Task: estimate the r²SCAN+rVV10 result for PtRhSr₆ (space group Amm2, orthorhombic).
Answer: bare conduction-electron plasma energy E_p 2.40 eV, lowest unscreened intraband plasma energy over electric-field directions 1.91 eV, lowest-energy plasmon 5.90 eV, plasmonic quality factor −ε_1/ε_2 at 633 nm 0.43, solar energy absorption of an opaque layer 44 % and daylight transmittance of a 10 nm film 44 %